PBEsol+D3(BJ) predicts that PbCl4 [I-42m] (at 1.5 GPa) has a lowest optical phonon frequency at Γ (imaginary shown as negative) of 49.59 cm^-1.

PET-OMat-S (machine-learned potential) gives Ta4Mn [I4/m] a lowest optical phonon frequency at Γ (imaginary shown as negative) of 110.0 cm^-1.